The (110) surface of Na2SnBi [Pbcm] was studied in r2SCAN+rVV10, where its γ_surf equals 0.42 J/m². Within r2SCAN meta-GGA, the tetragonal Be1 Ga2 O7 Sm2 (100) surface [P-42_1m] is found to have a γ_surf of 1.34 J/m². Within r2SCAN meta-GGA, the monoclinic Cu2 Nd4 O7 (101) surface [C2/m] is found to have a γ_surf of 0.90 J/m². Within r2SCAN meta-GGA, the monoclinic Ga2 O4 Sr1 (10-1) surface [P2_1/c] is found to have a γ_surf of 1.19 J/m². Within r2SCAN meta-GGA, the tetragonal Nb5Ge3 (211) surface is found to have a γ_surf of 2.27 J/m². Within r2SCAN+rVV10, the cubic Cd1 O1 Y3 (100) surface [Pm-3m] is found to have a γ_surf of 1.30 J/m². Within r2SCAN meta-GGA, the rhombohedral Gd1 Li1 S2 (10-17) surface [R-3m] is found to have a γ_surf of 0.49 J/m². Within r2SCAN meta-GGA, the triclinic Ca1 O40 Si8 Zn15 (021) surface [P1] is found to have a γ_surf of 0.70 J/m². Within r2SCAN+rVV10, the triclinic Ge1 Na1 Te2 (100) surface [P-1] is found to have a γ_surf of 0.27 J/m². Within r2SCAN meta-GGA, the rhombohedral Bi1 Lu1 O2 (01-12) surface [R-3m] is found to have a γ_surf of 0.78 J/m². Within r2SCAN meta-GGA, the tetragonal Ge2 Ir2 Sr1 (001) surface [I4/mmm] is found to have a γ_surf of 0.95 J/m². the rhombohedral Fe1 Mn3 Si4 (2-1-13) surface [R3] was studied in r2SCAN meta-GGA, where its γ_surf equals 2.02 J/m². the cubic C27 Si26 Ti1 (111) surface [F-43m] was studied in r2SCAN meta-GGA (remark: may be polar), where its γ_surf equals 3.86 J/m². Within r2SCAN meta-GGA, the (110) surface of K2SiN2 [Ibam] is found to have a γ_surf of 0.31 J/m². Within r2SCAN meta-GGA, the tetragonal Al1 Cr4 (120) surface [I4/m] (remark: may be polar) is found to have a γ_surf of 2.45 J/m². the orthorhombic Ca3 Si4 Sr1 (001) surface [Pmm2] was studied in r2SCAN meta-GGA, where its γ_surf equals 0.47 J/m². The (0001) surface of KAlSiO4 [P31c] was studied in r2SCAN+rVV10 (remark: may be polar), where its γ_surf equals 1.64 J/m². Within r2SCAN+rVV10, the (011) surface of InBF4 [Pnma] is found to have a γ_surf of 0.20 J/m². Within r2SCAN meta-GGA, the trigonal Co3 Sn1 Ti2 (0001) surface [P-3m1] is found to have a γ_surf of 2.19 J/m². The (100) surface of rock-salt LuBi [Fm-3m] was studied in r2SCAN+rVV10, where its γ_surf equals 0.71 J/m². Within r2SCAN meta-GGA, the melilite-type Ba2MgGe2O7 (201) surface is found to have a γ_surf of 0.96 J/m². the rhombohedral Cs1 F6 Sb1 (10-10) surface [R-3] was studied in r2SCAN meta-GGA, where its γ_surf equals 0.13 J/m². the antifluorite Rb2Se (331) surface was studied in r2SCAN meta-GGA, where its γ_surf equals 0.22 J/m². the orthorhombic Al2 La3 Sn2 (001) surface [Immm] was studied in GGA-PBEsol, where its γ_surf equals 0.61 J/m². the orthorhombic Dy3 S2 Si1 (105) surface [Immm] was studied in r2SCAN meta-GGA, where its γ_surf equals 0.88 J/m². Within r2SCAN+rVV10, the orthorhombic Cs1 I3 (100) surface [Pnma] is found to have a γ_surf of 0.19 J/m². Within r2SCAN meta-GGA, the (11-2) surface of SrCaMg(BO3)2 [Cm] is found to have a γ_surf of 0.72 J/m². Within r2SCAN meta-GGA, the orthorhombic Al5 Ho1 Ni2 (100) surface [Immm] (spin-restricted) is found to have a γ_surf of 1.69 J/m². the hexagonal Ho5 Tl4 (0001) surface [P6_3/mcm] was studied in GGA-PBEsol, where its γ_surf equals 1.13 J/m². Within r2SCAN meta-GGA, the hexagonal Ca2 In1 N1 (10-10) surface [P6_3/mmc] is found to have a γ_surf of 0.52 J/m². The (10-12) surface of Sc5Si3 [P63/mcm] was studied in r2SCAN+rVV10, where its γ_surf equals 1.58 J/m². The (11-1) surface of YAu3(NO2)4(NO3)16 [P-1] was studied in r2SCAN+rVV10 (remark: may be polar), where its γ_surf equals 0.28 J/m².